Calculated properties

Within PBEsol, SrIn₄Ga₃ (space group No. 123) is found to have a density of states within about 0.4 eV of the Fermi energy of 0.344 states/eV per atom.
Within PBEsol, the (001) surface plane of Ni₄InSn₆ (space group No. 121) (film thickness 9.4 Å) is found to have a density of states within about 0.2 eV of the Fermi energy of 0.569 states/eV per atom.
Within r2SCAN, tin-site lead (PbSn) in BaIn₂Ir₄Sn₄ (space group No. 121) (sublattice concentration 1/12) is found to have a unit-cell parameter a of 7.133 angstrom, a unit-cell edge length c of 9.654 angstrom, an average distance from the dopant site to its 4 nearest neighbors of 2.755 angstrom and a relative change in volume per atom of 0.400 %.
A sheet of SrCdAsI (space group R-3m) (1 layer) was studied in HSE12, where its calculated Eg^dir equals 1.688 eV and its reciprocal of the direction-averaged inverse hole effective mass equals 0.245 m_0.
Within OFR2, yttrium-site lutetium (LuY) in YTaN₂ (space group No. 166) (sublattice concentration 1/7) is found to have a density of states within about 0.4 eV of the Fermi energy of 0.331 states/eV per atom.
Within LDA, the (0001) surface of Pt6Zn8Al (space group R-3) (10.3 Å film) is found to have a vacuum work function of 4.2 eV.
MgSb₂F₈ (space group No. 12) was studied in SCAN (remark: doubtful), where its electron effective mass equals 1.37 m_0.
Neutral selenium on the platinum site (SePt) (site 1 of 5) in ordered PtS₀.₂Se₁.₆Te₀.₂ (space group No. 156) (simulation box of 45 atoms) was studied in optB88-vdW, where its density of states within about 0.4 eV of the Fermi energy equals 0.260 states/eV per atom.
In substituting for Zn (site 1 of 2) in HgZn3S4 (space group Pmn21) (1 in 12) was studied in HSE06, where its calculated largest gap near EF equals 2.116 eV and its calculated gap between the highest occupied and lowest unoccupied levels equals 0.000 eV.
A neutral Al interstitial in PuAl3 (space group Pm-3m) (32-atom cell, Pu-rich) was studied in LDA, where its E_f equals 1.0 eV.
The (111) surface plane of Pd₆Ag₂B (space group No. 225) (film thickness 4.6 Å) was studied in HSE06, where its calculated band gap equals 0.0 eV.
The neutral iron vacancy (VFe) in FeCoP₄ (space group No. 10) (24-atom host supercell, chemical potentials taken from the elemental phases) was studied in r2SCAN (remark: doubtful: it includes the strain energy of another functional's geometry), where its E_f equals 3.1 eV.